| Formula | Symmetry | Case | Functional | Remark | Result | expt. |
|---|---|---|---|---|---|---|
| Ca₂MgO₂Br₂ | I4/mmm | - | r2SCAN+rVV10 | - | formation energy -2.73 eV atom⁻¹ | - |
| germanium with boron and phosphorus concentrations of 10^19.9 and 10^16 cm⁻³ respectively, grown at 900 °C under a hydrogen partial pressure of 10^−4 bar and post-annealed at 600 °C | - | - | VASP (PBEsol with hybrid band edges) | - | log₁₀ of the free-hole density nh in cm⁻³ 19.90; acceptor binding energy 0.00688 eV; log₁₀ of the concentration of compensating charges in cm⁻³ 15.99; dopant chemical potential relative to saturation 0.378 eV | - |
| KCoS₂ | R3̄m | - | r2SCAN+rVV10 | - | theoretical density 3.73 g/cm^3; E_hull (compound itself excluded from the hull) 28 meV atom⁻¹; cohesive energy Ec 3.84 eV atom⁻¹ | - |
| hcp Pb | P63/mmc | (10-11) surface | r2SCAN | - | work function Φ 3.95 eV | Pb (Fm-3m): work function 4 eV (photoelectric) |
| La2Bi | I4/mmm | (110) surface | PBE | - | E_surf 0.73 J/m^2 | - |
| BaPdHg | P63/mmc | - | r2SCAN | - | volume 28.9 Å³/atom | - |
| LuBN₂ | R3̄m | - | r2SCAN+rVV10 | - | theoretical density 6.77 g/cm^3; E_hull (compound itself excluded from the hull) 159 meV atom⁻¹; cohesive energy Ec 6.74 eV atom⁻¹ | - |
| fluorite-type HgF₂ | - | - | r2SCAN | - | net spin moment 0.00 Bohr magnetons per atom | - |
| Ba₂FeCrO₈ | P2₁/m | - | r2SCAN | - | theoretical density 4.62 g/cm^3; E_hull (compound itself excluded from the hull) -6 meV atom⁻¹; cohesive energy Ec 5.16 eV atom⁻¹ | - |
| SmZnPO | P4/nmm | - | r2SCAN | 4f moments left out | net spin moment 0.00 Bohr magnetons per atom | - |
| LaRh₂As₂ | P4/nmm | - | PBE | - | volume 18.9 Å³/atom | - |
| CH₃-grafted silicon (111) with an applied strain of −2.5% | - | - | Our DFT code (LDA) | - | energy change upon grafting 0.268 eV per site; ionisation potential 3.59 eV | - |
| TiGeAs (110) | P4/nmm | - | r2SCAN | - | E_surf 1.12 J/m^2 | - |
| MgIn₂Se₄ | I4̄ | - | r2SCAN+rVV10 | - | net spin moment 0.00 Bohr magnetons per atom | - |
| LaNCl (001) | C2/m | - | r2SCAN+rVV10 | - | E_vac − E_VBM 4.39 eV | - |
| Na₈(O₂)(PO₄)₂ | P1̄ | - | PBEsol | - | net spin moment 0.00 Bohr magnetons per atom | - |